Simulation summary

BaSrCuAsO (space group #2)
functional: DFT (PBEsol)
volume per atom: 22.2 Å³/atom

NaAlSe2 (space group #122)
functional: r2SCAN meta-GGA
remark: doubtful: it includes the strain energy of another functional's geometry
E_form: -1.23 eV/atom

CaLaNi4As4 (space group #123)
functional: HSE12
theoretical band gap Eg: 0.00 eV

C10H8Br2Cl2N2Pt (space group #2), P = 1 GPa
functional: SCAN+rVV10
theoretical band gap Eg: 1.95 eV

La2FeAlSe6 (space group #225)
functional: r2SCAN meta-GGA
DOS within ~0.2 eV of EF: 0.546 states/eV per atom
spin polarization around the Fermi energy: -34.94 %
maximum site-projected spin moment: 3.247 μB

RuIrNi2Al4 (space group #25)
functional: PET-OMat-S (machine-learned potential)
compression modulus: 183 GPa

Cu2VSeO3 (space group #8)
functional: rev-vdW-DF2
reflectivity at 589 nm: 25.06 %
index of refraction at 589 nm: 2.653
Im(ñ) at 589 nm: 0.903
index of refraction at 193 nm: 1.759
Im(ñ) at 193 nm: 1.224

CdAl4Sb4Se (space group #160), uniaxial strain ε = +2.4% along [11-20]
functional: DFT-LDA
electron effective mass: 0.09 m0

ordered HgS0.25Se0.5Te0.25 (space group #10)
functional: r2SCAN meta-GGA
remark: doubtful
DOS within ~0.2 eV of EF: 0.473 states/eV per atom

Ta6V2Pd (space group #71)
functional: GAM
theoretical band gap Eg: 0.00 eV

KCdCrBr6 (space group P312), -1% biaxial strain in the (0001) plane
functional: HSE06 hybrid DFT
maximum site-projected spin moment: 3.052 μB
E_strain: 0.830 meV/atom
mean in-plane normal stress in the tension-positive convention: -0.392 GPa

CuMoSe4 (space group #1), P1 atomic arrangement with 50% mixed pairs
functional: HSE06 hybrid DFT
DOS within ~0.4 eV of EF: 0.377 states/eV per atom

Ti2CuAl (space group P21/m), -1.2% uniaxial strain along [100]
functional: EAM (force field)
remark: doubtful: it relaxed to a cell whose proportions differ from the given one's by over 8%
volume per atom: 16.0 Å³/atom

α-vanadium pentoxide (space group #59)
functional: HSE06+D3
strong-absorption onset (α = 10 μm⁻¹): 3.998 eV
reflectivity at 589 nm: 13.81 %
index of refraction at 589 nm: 2.183
Im(ñ) at 589 nm: 0.000
index of refraction at 193 nm: 2.002
Im(ñ) at 193 nm: 1.073
lab value: refractive index = 2.42

rutile-type iridium oxide, shear strain of +1.12% between the [100] and [001] directions
functional: vdW-DF-C09
theoretical band gap Eg: 0.00 eV
lab value: unstrained IrO2 (rutile, P42/mnm): band gap = 0 eV (metallic, no gap)

Cd2Ga2Sn3 (space group #2), P-1 atomic arrangement with 50% mixed pairs
functional: PET-OMAD-S (machine-learned potential)
remark: doubtful
volume per atom: 23.7 Å³/atom

Ga2In4As3Sb3 (space group #156)
functional: DFT (PBEsol)
E_form: -0.09 eV/atom

RbAgHgS2 (space group #119)
functional: DFT (PBEsol)
remark: doubtful: the gap is so narrow that the bands may be inverted
hole conductivity effective mass (directional harmonic mean): 1.849 m0

K2BaPtO4 (space group #119), -2% equibiaxial strain in (001)
functional: r2SCAN meta-GGA
strain perpendicular to the (001) plane: 1.452 %

rock-salt VN (space group Fm-3m), on the lattice of TiN
functional: PBEsol+SOC
theoretical band gap Eg: 0.00 eV
lab value: unstrained VN (NaCl type, Fm-3m): band gap = 0 eV (a metal, no gap)

Ca2MnN3 (space group #2)
functional: PET-OMat-S (machine-learned potential)
volume per atom: 13.5 Å³/atom

Ga2P2SnO8 (space group #147), lattice fixed to that of In2P2SnO8
functional: BEEF-vdW
theoretical smallest valence-to-conduction band gap at the same k-point: 3.741 eV

lithium disulfide (space group #194), +1.5% equibiaxial strain in (0001)
functional: r2SCAN meta-GGA
volume per atom: 16.7 Å³/atom

Pd5Ag2S (space group #107)
functional: DFT (PBEsol)
compression modulus: 142 GPa

Ca2In (space group #62)
functional: DFT-LDA
E_form: -0.45 eV/atom

K5AgO2Se (space group #123)
functional: DFT (PBEsol)
volume per atom: 27.8 Å³/atom

NbPd3Ge2 (space group P63/mmc)
functional: DFT-LDA
theoretical band gap Eg: 0.00 eV

Ba2Lu2O5 (space group Ima2), +1.5% biaxial strain in the (100) plane, other dimensions held
functional: DFT (PBEsol)
E_strain: 4.636 meV/atom
mean in-plane normal stress in the tension-positive convention: 3.098 GPa

HfScIr2 (space group #221)
functional: r2SCAN+rVV10
theoretical band gap Eg: 0.00 eV

GeHfO3 (space group #221), P = 12 GPa
functional: r2SCAN meta-GGA
theoretical smallest valence-to-conduction band gap at the same k-point: 2.160 eV

CrFe5Al2 (space group #139)
functional: DFT (PBEsol)
lattice constant a: 3.938 Å
lattice parameter c: 11.32 Å
volumetric mass density: 7.284 g/cm3
mean nearest-neighbour distance: 2.404 Å

ZnGaF5 (space group #71), uniaxial strain ε = +1.5% along [100]
functional: r2SCAN meta-GGA
volume per atom: 12.6 Å³/atom